First-principles data

Formula	Case	Functional	Remark	¹⁷O C_Q [MHz]
am-InGaZnO$_4$	O atom (bonded to 3 In and 1 Zn; 3.45 Å from the defect) at interstitial H (charge +1; as a hydroxyl; nearest metals In at 2.5 Å, In at 2.7 Å, In at 2.7 Å, Ga at 2.7 Å and Ga at 2.8 Å)	LAK on r²SCAN geometries	such values missed their lab check; a learned potential made the glass	-2.70